formula  space group  functional  colour parameter L*  CIELAB a*  CIELAB yellow-blue coordinate b*  metric chroma C*ab
Cr2AsSe  P-6m2  r2SCAN  65  -2  0.00  2
Ag6 Mg5 Pd1  Immm  r2SCAN  85  9  -3  10
Ca1 La3 Pd8  R3m  r2SCAN  76  4  -1  5
Ag2 Rh1 Sr4  C2/m  r2SCAN  79  3  4  5
Mg1 Pd2 Y2  Immm  r2SCAN  79  -1  18  18
Pd1 Sc1 Zr1  Cmcm  r2SCAN  81  0.00  4  4
Ga1 Pt9 Ti2  P4/mmm  r2SCAN  83  -2  -1  2
ordered CaIn0.75Al0.25  P4/mmm  r2SCAN  80  10  -2  10